First-principles data

At the PBEsol level, a single Al atom adsorbed on Rh(110) shows a distance to the nearest Rh atom (at the easiest hop's saddle) of 2.32 Å, a height above the clean surface's outermost atom (at the easiest hop's saddle) of 1.11 Å, a Bader charge (at the easiest hop's saddle) of 1.41 e and a magnitude of its Hirshfeld spin moment (at the easiest hop's saddle) of 0.00 μB.